First-principles data

the gas-phase reaction InH2(iBu) → InH + isobutane | transition-state theory on r²SCAN-D4//PBE0-D3(BJ) (remark: not checked against measurements) | log10 of the high-pressure-limit rate constant in s⁻¹ at 200 °C: -7.4 | log10 of the high-pressure-limit rate constant in s⁻¹ at 300 °C: -3.8 | log10 of the high-pressure-limit rate constant in s⁻¹ at 400 °C: -1.2
the reaction 4 Zn(C2H5)2(g) + MoBr4(g) → Mo(s) + 4 Zn(C2H5)Br(g) + 4 C2H4(g) + 2 H2(g) | CCSD(T) with measured sublimation enthalpies | 298 K reaction enthalpy: -1.73 eV
amorphous Ga-Zn oxide (Ga:Zn = 5:1), O atom (bonded to 3 Ga; 3.93 Å from the defect) at an O vacancy holding two H (charge +2; as one H on metal and a hydroxyl; the missing O was bonded to 2 Ga and 2 Zn; nearest metals Ga at 1.8 Å, Zn at 2.2 Å, Ga at 2.3 Å, Zn at 2.5 Å and Ga at 3.2 Å) | r²SCAN (remark: such values missed their lab check; a learned potential made the glass) | ¹⁷O C_Q: 4.35 MHz | EFG asymmetry parameter η: 0.74
magnesia (space group Fm$\bar{3}$m), interstitial silver ($\mathrm{Ag_{i}}$) diffusion, path: the lowest for long-range travel, charge +1 | r²SCAN (remark: a rival form or path lies close; not checked against measurements) | volume of migration, defined as +∂E$_m$/∂p: 0.0 Å³ | strain derivative of the migration barrier for biaxial strain in the (001) plane (tensile positive), minimum over orientations: -292 meV/% | highest slope of migration energy vs. tensile biaxial strain in the (001) plane among hop orientations: 146 meV/% | min. dE_m/dε over orientations (uniaxial stress ∥ [110], tensile ε > 0): -163 meV/% | maximum strain derivative of the migration barrier over orientations, uniaxial stress along [110] (tensile strain positive): 69 meV/%
the reaction CH3N(CH)CH* → CH3NCH* + CH* on Ir(111) | optB88-vdW//rev-vdW-DF2 (remark: not checked against measurements) | reaction energy for separately adsorbed reactants and products: -0.56 eV
gaseous CH2FCF2, name: 1,1,2-trifluoroethyl radical | binary-encounter-Bethe (BEB) theory on Hartree-Fock orbitals with an ωB97M-V threshold (remark: not checked against measurements) | electron energy at the ionization cross section maximum: 112 eV
gas-phase ion-pair formation e⁻ + CF2=CFCH=CH2 → C2F3⁻ + C2H3⁺ + e⁻, parent molecule: 1,1,2-trifluoro-1,3-butadiene | r²SCAN-D4//ωB97X-D3(BJ) (remark: not checked against measurements) | reaction threshold energy from thermochemistry at 0 K: 11.71 eV
ordered Hf$_{0.5}$Zr$_{0.5}$O$_2$ (space group Pc), oxygen monovacancy, polar orthorhombic phase, Hf and Zr in alternate (001) planes, charge -1, spin 1/2, on the O site with 2 Hf and 2 Zr at a mean 2.19 Å, about C1 symmetry, nucleus: Hf with 7 O at 2.04 to 2.23 Å, 3.93 Å from the atom with the most spin | PBEsol on HSE06 geometries | Voronoi atomic spin population ρ: 0.004 electrons